First-principles data

* HfZr3O (Pm-3m): r2SCAN, from the Fermi surface average plasma frequency 4.63 eV